Compound  Symmetry  Case  Method  Remark  Result
AgPtCu2  P2/c  2 + 2 superlattice  GGA-PBEsol  -  volume 13.8 Å3/atom
Zn4SeTe3  R3m  -  DFT-LDA  -  harmonic average of the effective mass of holes over crystal directions 0.183 m₀
montroydite (mercuric oxide)  -  -  r²SCAN+D4  -  median of the energy distribution of optical transitions 5.707 eV
Al2SbAs  Cmmm  periodic 3/3 multilayer  PBEsol+D3(BJ)  -  median of the energy distribution of optical transitions 3.792 eV
Ca2ZnCdP2  Cm  periodic 1/1 multilayer  GGA-PBEsol  -  polycrystalline shear wave velocity 2.773 km s⁻¹; elastic Debye temperature θD 328.3 K
ZrTiTaVN2  Pma2  periodic 2/2 multilayer  r2SCAN meta-GGA  -  N(E) within ~0.4 eV of EF 0.457 states/eV per atom
CdHgMg4S2Te3Se  Cm  1 + 1 superlattice  optB88-vdW  doubtful: the cells may differ in a second way, such as a distortion that only some of them made, so their differences needn't come from the stated change  theoretical VBM–CBM gap 0.80 eV
NaLaNiCuAs2  P-6m2  2 + 2 superlattice  GGA-PBEsol  -  E_form -0.64 eV atom⁻¹